Simulation summary

1. fcc Au (111) on top of perovskite YCrO<sub>3</sub> (100): r²SCAN+rVV10 (remark: this method failed a lab check: work of separation) interfacial work of separation 1.01 J m-2
2. cubic TiC (100) on top of cubic Ge (100): r²SCAN+rVV10 (remark: this method failed a lab check: work of separation) interfacial work of separation 1.34 J m-2
3. body-centered tetragonal In (101) on top of rhombohedral Al<sub>4</sub>C<sub>3</sub> (0001), coincidence cell 2: r²SCAN+rVV10 (remark: this method failed a lab check: work of separation) interfacial work of separation 0.720 J m-2
4. PbFCl-type BaHBr (001) on top of wurtz-kesterite Ag<sub>2</sub>ZnSiS<sub>4</sub> (010): r²SCAN+rVV10 interfacial work of separation 0.307 J m-2, shortest interfacial contact distance 2.56 angstrom, interfacial dipole energy -0.532 eV
5. tetragonal Zr<sub>5</sub>Te<sub>4</sub> (110) on top of cubic PbTiO<sub>3</sub> (100): r²SCAN+rVV10 (remark: this method failed a lab check: work of separation) interfacial work of separation 1.45 J m-2
6. monoclinic Ga<sub>2</sub>O<sub>3</sub> (100) on top of defect chalcopyrite ZnAl<sub>2</sub>Te<sub>4</sub> (100): r²SCAN+rVV10 interfacial work of separation 0.181 J m-2, shortest interfacial contact distance 3.17 angstrom, interfacial dipole energy 0.306 eV
7. double-layer NiSeO<sub>3</sub>: r²SCAN+rVV10 (remark: this method failed a lab check: work of separation) work of adhesion 0.349 J m-2
8. Pm-3m TiTc(110) on P-6m2 WC(10-10), fit 3: r²SCAN+rVV10 interfacial work of separation 5.76 J m-2, shortest interfacial contact distance 1.92 angstrom, CPD -0.905 eV
9. rhombohedral NiS (10-11) on top of rhombohedral ZnPtF<sub>6</sub> (11-20), coincidence cell 2: r²SCAN+rVV10 (remark: this method failed a lab check: work of separation) interfacial work of separation 0.677 J m-2
10. cubic V<sub>3</sub>Sn (100) on top of tetragonal Nb<sub>3</sub>Si<sub>2</sub> (100): r²SCAN+rVV10 interfacial work of separation 4.09 J m-2, shortest interfacial contact distance 2.41 angstrom, CPD 0.271 eV
11. orthorhombic CrSBr (001) on top of monoclinic Al<sub>2</sub>O<sub>3</sub> (100): r²SCAN+rVV10 interfacial work of separation 0.242 J m-2, shortest interfacial contact distance 3.39 angstrom, interfacial dipole energy -0.128 eV
12. F-43m InSb(110) on F-43m CdTe(110): r²SCAN+rVV10 interfacial work of separation 0.893 J m-2, shortest interfacial contact distance 2.78 angstrom, interfacial dipole energy -0.120 eV